methylated a-SiO₂ (SiOCH model) with 2.8 Si-CH₃ and 1.4 OH per nm², reaction O-H* + Ru(tmm)(CO)3 → O-Ru(CO)3(tmm·H)* (Ru(tmm)(CO)3 = tricarbonyl(trimethylenemethane)ruthenium) at a full inhibitor layer of pivalic acid (bound by tBuCOOH + OH* → C5H9O2* + H2O; 0.7 per nm²), surface cell area 1.45 nm², p = 10 Pa / transition-state theory on ωB97M-V//r²SCAN+rVV10 (remark: not checked against measurements; one patch of a glass that a learned potential made; the product can fall back, so it assumes a further step that takes 1 s; the slab may have a lower form; with estimated vibrations) / lg(r_net / s⁻¹) per site, competing pathways excluded, T = 150 °C: -14.0 / lg(r_net / s⁻¹) per site, competing pathways excluded, T = 250 °C: -12.6 / lg(r_net / s⁻¹) per site, competing pathways excluded, T = 350 °C: -12.8
a-Si₃N₄ surface bearing 4.3 NH₂ groups and 4.3 NH groups per nm², reaction RuO4 → RuO4* (in which the surface's Si-N bond parts) at a full inhibitor layer of octylphosphonic acid (bound by OctPO3H2 + NH2* → PC8H18O3* + NH3; 4.3 per nm²), less one molecule per cell,, surface cell area 1.16 nm², p = 10 Pa / transition-state theory on rev-vdW-DF2//r²SCAN+rVV10 (remark: not checked against measurements; a structure isn't fully relaxed; from a constrained structure, not a true saddle; its edge-sharing tetrahedra may be unusually reactive; its electronic state is in doubt; one patch of a glass that a learned potential made; other bonds change too; the final products' energy is unknown; the reference layer relaxed to a lower form; the slab has a lower form; with estimated vibrations) / lg(r_net / s⁻¹) per site, competing pathways excluded, T = 150 °C: -64.6 / lg(r_net / s⁻¹) per site, competing pathways excluded, T = 250 °C: -52.1 / lg(r_net / s⁻¹) per site, competing pathways excluded, T = 350 °C: -43.5